First-principles data

formula  space group  case  method  remark  substitution energy [eV]
Pb6SnTe7  R-3  Bi substituting for Te (next to 5 Pb and 1 Sn), 1 in 14  rVV10  doubtful: it includes the strain energy of another functional's geometry  1.4
A15 V3Pt  -  Pd-for-vanadium substitution, 1/24 substitution  HSE  -  0.4
Y3IrPd2Al3  P31m, trigonal  Pt-for-Pd substitution, 1/6 substitution  r2SCAN-L  doubtful: it includes the strain energy of another functional's geometry  -0.9
Y2WO6  P42/mnm, tetragonal  Mo-for-W substitution, 1/4 substitution  LDA  doubtful: it includes the strain energy of another functional's geometry  1.2
cubic antiperovskite Ca3GeO  Pm-3m  H substituting for O, 1 in 7  GGA-PBEsol  -  6.2
SrRhPF  P4/nmm, tetragonal  S-for-P substitution, 1/8 substitution  BLYP  doubtful: it includes the strain energy of another functional's geometry  -0.1
Mg2Cd2ZnS5  Cm  Ag substituting for Zn, 1 in 5  r2SCAN+D4  doubtful: it includes the strain energy of another functional's geometry  2.7
Cs2MoOBr5  I4mm, tetragonal  F-for-O substitution, 1/4 substitution  GGA-PBEsol  -  -0.3
Zr2PtNi2  P4/mbm, tetragonal  Au-for-Pt substitution, 1/6 substitution  r²SCAN  -  0.8
La8SnBi4Te3  R-3m, rhombohedral  Mo-for-Bi substitution (site 1 of 2), 1/8 substitution  HSE  -  6.1
HfTiNi2Ge4  P4mm, tetragonal  vanadium-for-Hf substitution, 1/4 substitution  MACE-MPA-0 (machine-learned potential)  -  1.6
Rh3Cu  I4/mmm, tetragonal  Ni-for-Cu substitution, 1/8 substitution  r²SCAN  -  0.1
Ca2RhPdN  P4/mmm, tetragonal  C-for-N substitution, 1/6 substitution  r²SCAN  -  1.5
galena (PbS)  Fm-3m, cubic  Y-for-Pb substitution, 1/16 substitution  PET-OMat-S (machine-learned potential)  -  -3.4
Sc5Si3  P63/mcm  Cu substituting for Si, 1 in 12  vdW-DF3-opt1  doubtful: it includes the strain energy of another functional's geometry  2.0
layered perovskite Sr2RuO4  I4/mmm  Na substituting for Sr, 1 in 10  r2SCAN+rVV10  -  3.3
Hg4S2SeTe  Pmm2, orthorhombic  As-for-Se substitution, 1/4 substitution  r²SCAN  -  1.2
rhombohedral Al4C3  R-3m  Cl substituting for C (6-fold site), 1 in 21  PBEsol+D3(BJ)  doubtful: it includes the strain energy of another functional's geometry  2.9
2H-NbSe2  P63/mmc, hexagonal  Ga-for-Nb substitution, 1/8 substitution  rVV10  -  2.2
La2AuCu4Si3  C222, orthorhombic  In-for-Si substitution (4-fold site), 1/9 substitution  PET-OMAD-S (machine-learned potential)  -  0.2
Ca3Ir2Ga  R-3c, rhombohedral  Li-for-Ga substitution, 1/4 substitution  HSE  -  1.8
Y2Ni4GeSb3  P-4m2, tetragonal  Sn-for-Sb substitution (4-fold site), 1/12 substitution  GGA-PBEsol  -  0.0
La2Pt3Sn  P63/mmc, hexagonal  Sb-for-Sn substitution, 1/6 substitution  r²SCAN  -  -0.7
LaZnSbS  R-3m, rhombohedral  Hf-for-La substitution, 1/8 substitution  PET-OMAD-S+D3(BJ) (machine-learned potential)  -  1.6